## InNbO4 (P2/c)
HSE results
computed band gap: 4.87 eV